crystal, symmetry, method, result
trigonal CaF6MnZn, P-31c, r2SCAN+U, dE_g/dP -16.3 meV/GPa; calculated volumetric deformation potential of the energy gap 1.31 eV; calculated volume deformation potential of the minimum direct band gap 1.34 eV; fractional change in magnetic moment per fractional change in volume 0.00; bulk modulus (K) 80.6 GPa
Sn2GeS4, P21/c, r2SCAN+rVV10, dE_g/dP -162 meV/GPa; calculated volumetric deformation potential of the energy gap 3.47 eV; calculated volume deformation potential of the minimum direct band gap 2.92 eV; bulk modulus (K) 21.4 GPa
C14H12N4PbS2, Pc, r2SCAN+rVV10, dE_g/dP -110 meV/GPa; calculated volumetric deformation potential of the energy gap 1.30 eV; calculated volume deformation potential of the minimum direct band gap 0.89 eV; bulk modulus (K) 11.8 GPa
monoclinic FeTaTe2, Cm, r2SCAN+rVV10, dE_g/dP -5.1 meV/GPa; calculated volumetric deformation potential of the energy gap 0.16 eV; fractional change in magnetic moment per fractional change in volume 0.83; bulk modulus (K) 32.3 GPa
tetragonal AgAu2O4, I41/a, DFT (r2SCAN), dE_g/dP 14.2 meV/GPa; calculated volumetric deformation potential of the energy gap -1.56 eV; fractional change in magnetic moment per fractional change in volume 0.09; bulk modulus (K) 110 GPa
triclinic C15H7FO2, P-1, r2SCAN+rVV10, dE_g/dP -50.7 meV/GPa; calculated volumetric deformation potential of the energy gap 0.65 eV; calculated volume deformation potential of the minimum direct band gap 0.76 eV; bulk modulus (K) 12.7 GPa
rhombohedral Ba3Ir2O9, R-3c, DFT (r2SCAN), dE_g/dP -13.2 meV/GPa; calculated volumetric deformation potential of the energy gap 1.02 eV; calculated volume deformation potential of the minimum direct band gap 1.02 eV; fractional change in magnetic moment per fractional change in volume 0.23; bulk modulus (K) 77.3 GPa
monoclinic Ba6PSn2, P21/c, DFT (r2SCAN), dE_g/dP 79.9 meV/GPa; calculated volumetric deformation potential of the energy gap -1.31 eV; calculated volume deformation potential of the minimum direct band gap -1.50 eV; fractional change in magnetic moment per fractional change in volume 0.23; bulk modulus (K) 16.4 GPa